DFT results

According to r2SCAN (VASP, relaxed), a-Ti0.50Si0.50/Si (contact sample 11, dopant: P_Si, plane 4, site 1, NN: 4 Si) has a dopant segregation energy referenced to the bulk of -0.0718 eV, a change in n-type Schottky barrier height of -0.388 eV and an excess volume introduced by the dopant of -1.38 Å^3. According to HSE06 + SOC, S for Ge in plane 1 (site 7, with 3 Ti, 1 Ge and 2 Si as neighbours) at a contact of amorphous Ti0.50(Si,Ge)0.50 on Si0.5Ge0.5, wide sample 2 has a dopant segregation energy referenced to the bulk of -2.20 eV and a change in n-type Schottky barrier height of -0.0174 eV. According to HSE06 + SOC, a-Ti0.50Si0.50/Si (contact sample 21, dopant: S_Si, plane 3, site 2, NN: 4 Si) has a dopant segregation energy referenced to the bulk of -1.72 eV and a change in n-type Schottky barrier height of -0.645 eV. According to HSE06 + SOC, B for Si in plane 4 (site 1, with 4 Si as neighbours) at a contact of amorphous Ti0.50Si0.50 on Si, sample 6 has a dopant segregation energy referenced to the bulk of -0.915 eV and a change in n-type Schottky barrier height of 0.806 eV. According to PET-MAD (a learned potential, unrelaxed), sample 3 of an amorphous Ti0.33(Si,Ge)0.67 contact to Si0.5Ge0.5 with B inserted in a void within the film (site 1, without neighbours) has a dopant segregation energy referenced to the bulk of 2.36 eV. At the r2SCAN (VASP, relaxed) level, a-Pt0.50Si0.50/Si (contact sample 2, dopant: P_Si, plane 2, site 4, NN: 4 Si) shows a dopant segregation energy referenced to the bulk of -0.916 eV, a change in n-type Schottky barrier height of -0.413 eV and an excess volume introduced by the dopant of 0.183 Å^3. At the r2SCAN (our DFT code, unrelaxed) level, In substituting for Si in plane 1 (site 2, 1 Ti, 1 Ge and 3 Si neighbors) of the amorphous Ti0.50(Si,Ge)0.50/Si0.5Ge0.5 interface (wide sample 9) shows a dopant segregation energy referenced to the bulk of -0.684 eV and a change in n-type Schottky barrier height of 0.058 eV. According to r2SCAN (VASP, relaxed, k points: 4, spin orbit: False), Sn for Si in the film (site 3, with 5 Ti and 2 Si as neighbours) at a contact of amorphous Ti0.50Si0.50 on Si, sample 23 has a dopant segregation energy referenced to the bulk of -0.418 eV, a change in n-type Schottky barrier height of -0.037 eV and an excess volume introduced by the dopant of 4.35 Å^3. According to r2SCAN (VASP, relaxed), a-Ti0.50(Si,Ge)0.50/Si0.5Ge0.5 contact sample #24 with P_Ge at film site #1 (4 Ti + 2 Ge coordination) has a dopant segregation energy referenced to the bulk of -1.43 eV, a change in n-type Schottky barrier height of -0.0101 eV and an excess volume introduced by the dopant of -0.660 Å^3. At the r2SCAN (VASP, relaxed) level, indium replacing silicon at site 4 (surrounded by 1 Ti and 4 Si) in atomic plane 3 of sample 2 of an amorphous Ti0.50Si0.50 contact on silicon shows a dopant segregation energy referenced to the bulk of -1.06 eV, a change in n-type Schottky barrier height of 0.267 eV and an excess volume introduced by the dopant of 6.78 Å^3. According to HSE06 + SOC, a-Ti0.50Si0.50/Si (contact sample 17, dopant: As_Si, plane 2, site 1, NN: 4 Si) has a dopant segregation energy referenced to the bulk of -0.834 eV and a change in n-type Schottky barrier height of -0.193 eV. According to PET-MAD (a learned potential, unrelaxed), a-Ti0.50(Si,Ge)0.50/Si0.5Ge0.5 contact sample #13 with As_Ge at film site #1 (5 Ti + 1 Ge coordination) has a dopant segregation energy referenced to the bulk of -0.687 eV. According to r2SCAN (VASP, relaxed, force limit: 0.01, spin orbit: False), the Sb-for-Ge substitution in the amorphous layer of the Ti0.50(Si,Ge)0.50/Si0.5Ge0.5 junction (wide sample 8, site 4, local environment: 1 Ti, 3 Ge, 1 Si) has a dopant segregation energy referenced to the bulk of -1.43 eV, a change in n-type Schottky barrier height of -0.0443 eV and an excess volume introduced by the dopant of 8.75 Å^3. According to PET-MAD (a learned potential, unrelaxed), sample 7 of the Si/amorphous Ti0.50Si0.50 junction with Si replaced by Se at site 8 of the film (neighbour shell of 8 Ti and 1 Si) has a dopant segregation energy referenced to the bulk of -1.54 eV. At the HSE06 + SOC level, a-Ti0.33Si0.67/Si (contact sample 2, dopant: Al_Si, plane 3, site 1, NN: 4 Si) shows a dopant segregation energy referenced to the bulk of -0.528 eV and a change in n-type Schottky barrier height of 0.498 eV. At the HSE06 (our DFT code, unrelaxed) level, Ga_Si at the a-Ti0.50(Si,Ge)0.50/Si0.5Ge0.5 contact (sample 13, plane 3, site 2, neighbours: 1 Ge, 3 Si) shows a dopant segregation energy referenced to the bulk of -0.453 eV and a change in n-type Schottky barrier height of 0.376 eV.